{"compound": "Sr₂OCN₂", "space_group": "No. 15", "method": "r2SCAN", "volume per atom [Å³ per atom]": 16.3}
{"compound": "Ti₂ZrC₃(101̄2)", "space_group": "No. 164", "method": "r2SCAN", "surface energy σ [J/m²]": 1.67}
{"compound": "CdCrO4", "space_group": "Cmcm", "method": "HSE06", "theoretical E_g [eV]": 3.54}
{"compound": "TiLi₅As₃", "space_group": "No. 14", "method": "HSE06", "volume per atom [Å³ per atom]": 18.4}